Li4ZnN2 [R-3m, No. 166] by mBEEF (remark: doubtful: it includes the strain energy of another functional's geometry) → formation energy -0.52 eV/atom
Pb7SSe4Te2 [I4mm, No. 107], neutral Va_{Se} center (site 4 of 4), periodic cell with 28 atoms by r2SCAN+rVV10 → net spin moment of the cell 0.000 μB, largest spin moment on one atom 0.000 μB
Li3SbS4 [Pmn21] by r²SCAN (remark: doubtful: it includes the strain energy of another functional's geometry) → formation energy -1.02 eV/atom
Ta5Fe [P4/mmm, No. 123], (110) surface, thickness t = 4.5 Å by r²SCAN (remark: doubtful) → density of states within about 0.2 eV of the Fermi level 1.058 states/eV per atom
Hf3ZrSSe7 [P3m1, No. 156] by M11 → calculated widest gap near the Fermi level 5.926 eV, calculated gap between filled and empty levels 5.926 eV
CsRbBr2F2 [I4mm], (110) surface, 11.8 Å film by GGA-PBEsol → electron affinity 3.11 eV
AgCl [P42/mnm], (110) surface, 22.5 Å film by GGA-PBEsol (remark: doubtful: the cells may differ in a second way, such as a distortion that only some of them made, so their differences needn't come from the stated change) → ionization potential 5.98 eV [measured: AgCl (Fm-3m): ionisation energy 7.55 eV (UPS)]
PtPd2Ni5 [Pmm2, No. 25], neutral Pd_{Pt} center, periodic cell with 32 atoms by r²SCAN (remark: doubtful: the cells may be in different spin or electronic states, so their differences needn't come from the stated change) → density of states within about 0.4 eV of the Fermi level 1.055 states/eV per atom, spin polarisation near the Fermi level -70.17 %, net spin moment of the cell 20.64 μB
La2NiPtO6 [P21/c], (010) surface, 5.7 Å film by GGA-PBEsol → calculated band gap 0.00 eV
Y3Al [Pm-3m], (111) surface, 8.2 Å film by PET-OMat-S (machine-learned potential) → surface energy 0.94 J/m2
Ru2PtNiAl4 [P4mm, No. 99] by MACE-MPA-0 (machine-learned potential) → bulk modulus 190 GPa
MnIr3 [Pm-3m, No. 221], neutral Va_{Ir} center, periodic cell with 32 atoms by PBEsol+DMFT → largest lasting moment of a d shell in the paramagnet 2.107 μB, largest instantaneous moment of a d shell 2.806 μB
In4Al3P2As5 [P1] by r²SCAN → lattice constant a 4.133 Å, lattice constant b 7.169 Å, lattice constant c 12.45 Å
Nb2Ru7Al5 [P2/m, No. 10], neutral Nb_{Al} center (next to 6 Al and 8 Ru), vs. pure elements, 28 atoms/cell by GGA-PBEsol → formation energy 0.17 eV
Sr6S5Se [C2/m, No. 12] by r²SCAN → volume 28.1 Å³/atom
LaPtPdIn [R3m, No. 160] by PET-OMat-S (machine-learned potential) → formation energy -0.86 eV/atom
Pd4Ag3Ga [I4/mmm, No. 139], (100) surface, thickness t = 6.2 Å by HSE → work function 4.69 eV
ZrTaAlC [P63mc, No. 186] by AM05 → density of states within about 0.4 eV of the Fermi level 0.322 states/eV per atom
PdPtSn [P31m, No. 157] by GAM → density of states within about 0.4 eV of the Fermi level 0.248 states/eV per atom
cubic BaZrO3 [Pm-3m, No. 221] by evGW0@r2SCAN → calculated widest gap near the Fermi level 4.609 eV, calculated gap between filled and empty levels 4.609 eV [measured: band gap 5.3 eV (cubic perovskite)]
Sc2InGa2N5 [C2/m, No. 12], (001) surface, thickness t = 9.9 Å by r²SCAN → calculated band gap 0.91 eV
PtAuAg2 [C2/m], (010) surface, 8.5 Å film by HSE → work function 4.58 eV
CsNdS2 [R-3m, No. 166], (11-20) surface, thickness t = 4.2 Å by r2SCAN+SOC → largest spin moment on one atom 2.678 μB, largest orbital moment on one atom, in size 0.515 μB
Ga5AlSb6 [Pmm2, No. 25], neutral Va_{Sb} center (site 1 of 4), periodic cell with 24 atoms by PBEsol+D3(BJ) → calculated gap between filled and empty levels 0.000 eV